Calculated properties

## a regular Al-O bond near the interface of Al2O3 on cation-terminated In0.5Ga0.5As(001), 1.3 Å into the amorphous Al2O3 from interface 1, the upper cation-terminated (001) face of In0.5Ga0.5As against Al2O3, total charge 0, reaction: among the atoms of Al-O + HCl, a step that breaks In-Cl, O-Al, Al-O and O-H and forms As-In, O-H, Al-O and Al-Cl
DFT-r2SCAN results
remark: one path at one site in one model; an end point may not be fully relaxed; not checked against measurements
energy of the initial state relative to the neutral site alone and HCl in the gas: -0.68 eV

## O vacancy in the near-interface region of SiO₂ on strained Si₀.₇₅Ge₀.₂₅(001) (matched to Si), 2.0 Å into the amorphous SiO2 from interface 1, total charge 0, reaction: Si-Si + HCl → Si-Cl + H-Si
DFT-HSE06 results
remark: one path at one site in one model; may include a change elsewhere in the stack; not checked against measurements
energy of the initial state relative to the neutral site alone and HCl in the gas: 0.93 eV
energy of the transition state relative to the neutral site alone and HCl in the gas: 1.99 eV
energy of the final state relative to the neutral site alone and HCl in the gas: -0.43 eV